{"formula": "Ge on Hf's site near the interface of monoclinic HfO2(001) on amorphous SiO2", "case": "0.5 Å into the monoclinic HfO2 layer from interface 2, 7-fold coordinated by O", "xc": "HISS", "remark": "one site in one model; a metastable level in HSE06; includes a wider rearrangement of the stack; involves a charge at which the stack's own anions bond to each other; the same calculation in HSE06 missed its lab check", "(+2/+1) charge transition level above the VBM of monoclinic HfO2 [eV]": 2.37}